## TlY2Cl7 [Cmmm]
hybrid DFT (HSE06) results
volume: 30.3 Å3/atom

## CoFeTiSi [#129]
DFT (r2SCAN) results
volume: 11.4 Å3/atom

## LaLi₃As₂ [#164]
DFT (PBE) results
volume: 19.3 Å3/atom

## Sn₄Mn₆MgAs₂ [#191]
DFT (r2SCAN) results
volume: 19.1 Å3/atom